Calculated properties

## TlSbO$_{3}$ (P6$_{3}$mc)
HSE06 results
calculated least direct gap: 3.63 eV

## Ac$_{2}$O$_{3}$ (P$\bar{3}$m1)
r2SCAN results
density: 9.09 g/cm³
energy above competing phases: -464 meV/atom
cohesive energy: 6.71 eV/atom
experimental value: density = 9.19 g/cm³ (printed as specific gravity)

## Fe$_{2}$VO$_{4}$F$_{2}$ (P4$_{2}$/mnm)
r2SCAN+U results
formation energy: -2.17 eV/atom

## PrMg$_{2}$Zn$_{4}$ (P4/nmm)
r2SCAN results
formation energy: -0.26 eV/atom

## BaZnBr$_{4}$ (P$\bar{4}$2$_{1}$c)
PBEsol, quasi-harmonic to first order results
mean linear thermal expansion at 300 K by PBEsol: 32.6 10⁻⁶/K
mean Grüneisen parameter at 300 K by PBEsol: 0.86

## Np$_{2}$Se$_{4}$S (P2$_{1}$/m)
r2SCAN results
density: 8.41 g/cm³
energy above competing phases: 8 meV/atom
cohesive energy: 4.60 eV/atom
states at Fermi level: 0.48 per eV per atom

## CoRuP (Pnma)
r2SCAN+rVV10 results
lead of parallel spins over the best other order: 50 meV per magnetic atom

## cryolite-type Na$_{3}$CrF$_{6}$
HSE06 results
band gap by HSE06: 5.99 eV

## CsLiCd$_{3}$O$_{4}$ (Pm), spin-restricted
r2SCAN results
volume: 16.5 Å³/atom

## Na$_{2}$ZnS$_{2}$ (Ibam)
PBE results
density: 2.70 g/cm³
energy above competing phases: 7 meV/atom
cohesive energy: 2.87 eV/atom

## BaAlBO$_{4}$ (F$\bar{4}$3m)
r2SCAN results
volume: 14.1 Å³/atom

## simple cubic As
r2SCAN+rVV10 results
net magnetic moment: 0.00 μB/atom

## potassium lutetium tetrafluoride (I4₁/amd)
r2SCAN results
calculated band gap: 7.18 eV

## ScNiGe (Pnma)
r2SCAN results
shear modulus: 68 GPa
Young's modulus: 175 GPa

## Ba2InS3Br (Ama2)
r2SCAN+rVV10 results
net magnetic moment: 0.00 μB/atom

## YPtGe (Imm2)
r2SCAN results
density: 10.17 g/cm³
energy above competing phases: -86 meV/atom
cohesive energy: 5.80 eV/atom
states at Fermi level: 0.31 per eV per atom

## Ca2HgWO6 (P21/c)
r2SCAN results
shear modulus: 28 GPa
Young's modulus: 78 GPa

## RbMn$_{2}$SbS (I4mm)
r2SCAN+rVV10 results
largest atomic moment: 3.93 μB
magnetisation: 0.00 T
lead of parallel spins over the best other order: -404 meV per magnetic atom

## CsBaAs2P5 (P21/m), no spin
r2SCAN+rVV10 results
formation energy: -0.54 eV/atom

## Ni$_{2}$H (P$\bar{3}$m1), double counting: fixed, kelvin: 600
PBEsol+DMFT at 600 K with a fixed double counting, paramagnetic results
paramagnet's gap by DMFT: 0.0 eV
mass enhancement by DMFT: 1.9
electronic heat capacity coefficient γ by DMFT, per formula unit: 16.3 mJ/(mol K²)
paramagnet's largest lasting local moment along one axis by DMFT: 0.2 μB
largest instantaneous local moment along one axis by DMFT: 1.01 μB

## KLiMoO$_{4}$ (P6$_{3}$)
r2SCANh results
formation energy: -2.27 eV/atom

## K$_{2}$Ti(BO$_{3}$)$_{2}$ (R$\bar{3}$m)
HSE06 results
bulk modulus in HSE06: 83 GPa
shear modulus in HSE06: 47 GPa
Young's modulus in HSE06: 118 GPa

## CoAsTe (Pbca)
r2SCAN results
net magnetic moment: 0.00 μB/atom

## CaLa2ZrO6 (Ibca)
HSE06 results
calculated band gap: 4.32 eV

## Sc$_{2}$Al$_{3}$F$_{15}$ (P$\bar{6}$m2)
r2SCAN results
calculated band gap: 6.73 eV

## ErIr₄B₄ (P4₂/nmc, no. 137)
PBE results
volume: 12.0 Å³/atom

## AgSbTe$_{2}$ (R$\bar{3}$m)
r2SCAN+rVV10 results
formation energy: -0.10 eV/atom
experimental value: AgSbTe2 (Fm-3m): formation enthalpy = -44.5 kJ/mol (298 K, EMF)

## MoPt$_{2}$Al$_{7}$ (P4mm)
r2SCAN results
density: 6.86 g/cm³
energy above competing phases: 96 meV/atom
cohesive energy: 4.84 eV/atom
states at Fermi level: 0.35 per eV per atom

## Mg₂Ni₅CuB (I4/mmm, no. 139)
r2SCAN results
formation energy: -0.21 eV/atom

## alpha-B$_{2}$O$_{3}$
r2SCAN+rVV10 results
net magnetic moment: 0.00 μB/atom

## MgFe(CN)4 (Cmmm)
r2SCAN results
volume: 13.5 Å³/atom

## LiOsWO$_{6}$ (P321)
r2SCAN results
largest atomic moment: 1.06 μB
magnetisation: 0.00 T
lead of parallel spins over the best other order: -203.7 meV per magnetic atom